formula	symmetry	functional	result
CuInSeS	R3m	r2SCAN	average Cu vibrational frequency ω<sub>av</sub> 117 cm⁻¹; average In vibrational frequency ω<sub>av</sub> 114 cm⁻¹; average Se vibrational frequency ω<sub>av</sub> 155 cm⁻¹; average S vibrational frequency ω<sub>av</sub> 237 cm⁻¹
sodium titanium chloride Na<sub>2</sub>Ti<sub>3</sub>Cl<sub>8</sub>	C2/m	r2SCAN+U	average Na vibrational frequency ω<sub>av</sub> 140 cm⁻¹; average Ti vibrational frequency ω<sub>av</sub> 191 cm⁻¹; average Cl vibrational frequency ω<sub>av</sub> 168 cm⁻¹
lutetium niobium chloride LuNb<sub>6</sub>Cl<sub>18</sub>	R-3	r2SCAN+rVV10	first moment of the normalized phonon density of states 202 cm⁻¹; Debye temperature from the mean phonon frequency 387 K; maximum phonon gap width Δω<sub>max</sub> 25 cm⁻¹; phonon zero-point energy E<sub>ZP</sub> 37.5 meV/atom; constant-volume specific heat (Cv, 298 K) 0.415 kJ/(kg K)
intermetallic TaZn<sub>2</sub>	P6<sub>3</sub>/mmc	r2SCAN	average Ta vibrational frequency ω<sub>av</sub> 126 cm⁻¹; average Zn vibrational frequency ω<sub>av</sub> 184 cm⁻¹
Ba<sub>2</sub>SrSi<sub>6</sub>O<sub>12</sub>N<sub>2</sub>	P-3	r2SCAN	average Ba vibrational frequency ω<sub>av</sub> 88 cm⁻¹; average Sr vibrational frequency ω<sub>av</sub> 118 cm⁻¹; average Si vibrational frequency ω<sub>av</sub> 584 cm⁻¹; average O vibrational frequency ω<sub>av</sub> 493 cm⁻¹; average N vibrational frequency ω<sub>av</sub> 705 cm⁻¹
NaHF2	Pnnm	r2SCAN	average Na vibrational frequency ω<sub>av</sub> 198 cm⁻¹; average H vibrational frequency ω<sub>av</sub> 1307 cm⁻¹; average F vibrational frequency ω<sub>av</sub> 267 cm⁻¹
copper niobium oxide Cu<sub>2</sub>Nb<sub>8</sub>O<sub>21</sub>	C2/m	r2SCAN	average Cu vibrational frequency ω<sub>av</sub> 108 cm⁻¹; average Nb vibrational frequency ω<sub>av</sub> 252 cm⁻¹; average O vibrational frequency ω<sub>av</sub> 453 cm⁻¹
magnesium zinc telluride MgZn<sub>3</sub>Te<sub>4</sub>	I-42m	r2SCAN+rVV10	average Mg vibrational frequency ω<sub>av</sub> 239 cm⁻¹; average Zn vibrational frequency ω<sub>av</sub> 137 cm⁻¹; average Te vibrational frequency ω<sub>av</sub> 111 cm⁻¹
zinc indium aluminum oxide ZnInAlO<sub>4</sub>	Cmcm	r2SCAN	average Zn vibrational frequency ω<sub>av</sub> 180 cm⁻¹; average In vibrational frequency ω<sub>av</sub> 176 cm⁻¹; average Al vibrational frequency ω<sub>av</sub> 468 cm⁻¹; average O vibrational frequency ω<sub>av</sub> 465 cm⁻¹
β-tungsten(VI) chloride	-	r2SCAN+rVV10	average W vibrational frequency ω<sub>av</sub> 140 cm⁻¹; average Cl vibrational frequency ω<sub>av</sub> 196 cm⁻¹
V2Te9	C2/c	r2SCAN+rVV10	first moment of the normalized phonon density of states 121 cm⁻¹; Debye temperature from the mean phonon frequency 231 K; maximum phonon gap width Δω<sub>max</sub> 51 cm⁻¹; phonon zero-point energy E<sub>ZP</sub> 22.4 meV/atom; constant-volume specific heat (Cv, 298 K) 0.211 kJ/(kg K)
Cu<sub>2</sub>ZnGeSe<sub>2</sub>S<sub>2</sub>	Fmm2	r2SCAN	average Cu vibrational frequency ω<sub>av</sub> 122 cm⁻¹; average Zn vibrational frequency ω<sub>av</sub> 139 cm⁻¹; average Ge vibrational frequency ω<sub>av</sub> 196 cm⁻¹; average Se vibrational frequency ω<sub>av</sub> 163 cm⁻¹; average S vibrational frequency ω<sub>av</sub> 270 cm⁻¹